Computed values

## Li2 Mo1 Np1 O6 [R3]
r2SCAN meta-GGA results
energy separation to the next valence band of the same spin: 0.01 eV

## Cr2 Ga1 O7 Sr2 Y1 [Ima2]
r²SCAN+U results
energy separation to the next valence band of the same spin: 0.14 eV

## C14H14Mn2N2O16P2 [P-1]
r²SCAN+rVV10 results
energy separation to the next valence band of the same spin: 0.06 eV

## LiSrLa3FeO8 [Amm2]
r²SCAN+U results
energy separation to the next valence band of the same spin: 0.12 eV

## Gd2GeO5 [P21/c]
r2SCAN meta-GGA results
energy separation to the next valence band of the same spin: 0.01 eV

## La5PdSe8 [I-4]
r²SCAN+rVV10 results
energy separation to the next valence band of the same spin: 0.10 eV

## Br6 Cs2 Tc1 [Fm-3m]
r²SCAN+rVV10 results
energy separation to the next valence band of the same spin: 0.00 eV

## Mg30CoSnO32 [P4/mmm]
r²SCAN+U results
energy separation to the next valence band of the same spin: 0.06 eV